Simulation summary

A C atom (in C4H12N2Si; bonded to 3 H and N; one of 3 alike) of the adsorbed product of the step O-SiH(NMe2)2* + H → O-SiH(NMe2)(NMeCH2)* + H2 (earlier: SiH(NMe2)3 binds at O-H and loses NMe2 as HNMe2) on hydroxylated α-cristobalite SiO$_2$(101) (single silanols, 4.9 OH/nm²) (coverage 0.61 per nm²) was studied in r2SCAN+rVV10 (remark: the product may have lower forms), where its length of the shortest carbon–hydrogen bond equals 1.09 Å, its distance from C to its farthest bonded H neighbor equals 1.10 Å, its C–N bond length equals 1.45 Å and its height relative to the topmost heavy atom of the surface before adsorption equals 2.0 Å.